Calculated properties

crystal & space group & system & theory & calculated E$_{g}$ [eV] & experimental value \\
\hline
TaNbW2Ru4Co8 & I4mm & - & PBEsol & 0.00 & - \\
TeO2 & Fdd2 & (010) surface, 7.9 Å film & r2SCAN+D4 & 3.73 & bulk TeO2 (amorphous): optical gap 3.79 eV (UV optical absorption) \\
CoFeSn$_{4}$ & I422, tetragonal & (100)-oriented surface, 9.5-Å-thick slab & HSE06 & 0.00 & - \\
In$_{2}$Pd$_{2}$Zn & - & thin film exposing the (100) face, thickness t ≈ 10 Å (ordered-cell indices), Mg substitution at the outermost In sites & HSE06 & 0.00 & - \\
AgBiCl$_{6}$Cs$_{2}$ & I4/m, tetragonal & (100)-oriented surface, 7.5-Å-thick slab & PBEsol & 2.57 & bulk AgBiCl6Cs2 (double perovskite, Fm-3m): band gap 2.77 eV \\
Co$_{4}$Cu & R$\bar{3}$m, rhombohedral & (10$\bar{1}$1)-oriented surface, 8.5-Å-thick slab & MS-B86bl & 0.00 & - \\
AlCuFe & P4/nmm, tetragonal & (100)-oriented surface, 7.3-Å-thick slab & rVV10 & 0.00 & - \\
Au$_{3}$MgZn$_{4}$ & C2/m, monoclinic & (010)-oriented surface, 7.3-Å-thick slab & HSE06 & 0.00 & - \\
MgTiAu4 & P4/mmm & - & PBEsol & 0.00 & - \\
CdS & R3m & (11-20) surface, 4.1 Å film & HSE06 & 3.28 & bulk CdS (hexagonal, P63mc): band gap 2.42 eV \\
Sc3GaO & Cmcm & - & LDA & 0.00 & - \\
Al$_{2}$Cu$_{2}$Zn & Pmmn, orthorhombic & - & optB86b-vdW & 0.00 & - \\